Computed values

formula  case  theory  remark  result
low-cristobalite SiO2(101) (single-silanol coverage: 4.9 nm⁻²)  band of the O-H stretch of weakly hydrogen-bonded OH bonded to Si (one mode per cell) at the reacting site after the step O-Hf(OMe)3* + H2S → O-Hf(OMe)2(SH)* + MeOH (earlier: Hf(OMe)4 monomer binds at O-H and loses OMe as MeOH), cell area 1.6 nm²  rev-vdW-DF2  the product may have lower forms  average bond length for the stretching mode 0.981 Å
clean Si(001)-(2×1) surface  band of the Ge-Si stretch of SiH3 bonded to Ge (one mode per cell) at the reacting site after the step SiH4(g) → SiH3* + H* (at neighbouring atoms of two dimers in one row (bare Ge and bare Ge)), cell area 2.4 nm²  rev-vdW-DF2  the product may have lower forms  average bond length for the stretching mode 2.387 Å
hydroxylated monoclinic HfO2(-111) slab carrying 2.3 bridging and 2.3 terminal OH groups per square nanometer  band of the symmetric Mo-O stretch of O bonded to Hf and Mo (one mode per cell) at the reacting site after the step O-MoO2Cl* + H2O → O-MoO2(OH)* + HCl (earlier: MoO2Cl2 binds at O-H and loses Cl as HCl), cell area 1.3 nm²  GGA-PBEsol  the product may have lower forms  average bond length for the stretching mode 1.765 Å
a-InGaZnO4 with 6.9 surface OH sites per nm²  band of the symmetric C-H stretch of CH2 bonded to C and N (2 modes per cell) at the reacting site before the step O-H* + O-SiH2(NEt2)* → (O)2SiH2* + HNEt2 (earlier: SiH2(NEt2)2 binds at O-H and loses NEt2 as HNEt2), cell area 1.2 nm²  r2SCAN+rVV10  one small patch, and a learned potential made the glass  average bond length for the stretching mode 1.097 Å; longitudinal interatomic force constant (Cartesian IFC) of the bond 28.4 eV/Å²